Computed values

Crystal; Symmetry; System; Theory; Result
As1 Se1 Si1; Pnna; at 300 K; r²SCAN+rVV10; "lattice thermal conductivity κ_L 6.0 W m⁻¹ K⁻¹; lattice thermal conductivity without isotope scattering 6.2 W m⁻¹ K⁻¹; lattice thermal conductivity at a grain size of 100 nm 3.4 W m⁻¹ K⁻¹; lattice thermal diffusivity (D_lat) 4.0 mm²/s; volumetric heat capacity at constant volume 1.50 MJ/(m³ K); heat-capacity-weighted anharmonic phonon linewidth as a percentage of frequency 0.78"
O11 Tb2 Te4; C2/c; at 300 K; DFT-r2SCAN; "lattice thermal conductivity κ_L 2.5 W m⁻¹ K⁻¹; lattice thermal conductivity without isotope scattering 2.5 W m⁻¹ K⁻¹; lattice thermal conductivity at a grain size of 100 nm 1.8 W m⁻¹ K⁻¹; lattice thermal diffusivity (D_lat) 1.1 mm²/s; volumetric heat capacity at constant volume 2.24 MJ/(m³ K); heat-capacity-weighted anharmonic phonon linewidth as a percentage of frequency 2.4"
Mn1 Na2 S4 Ti1; P2/m; at 300 K; DFT-r2SCAN; "κ_L along a 1.6 W m⁻¹ K⁻¹; b-axis lattice thermal conductivity 2.5 W m⁻¹ K⁻¹; κ_ph ∥ c 1.4 W m⁻¹ K⁻¹"
Cl1 O2 Sb1 Sr1; Cmcm; at 600 K; DFT-r2SCAN; "κ_L along a 1.8 W m⁻¹ K⁻¹; b-axis lattice thermal conductivity 0.87 W m⁻¹ K⁻¹; κ_ph ∥ c 4.3 W m⁻¹ K⁻¹"